Simulation summary

zinc-blende BeTe (110)/tetragonal Ca4Sb2O (001) was studied in r²SCAN+rVV10 with HSE06 band edges, where its valence band discontinuity ΔE_v (positive if higher in BeTe) equals -1.46 eV and its conduction band discontinuity ΔE_c (positive if higher in BeTe) equals -0.438 eV.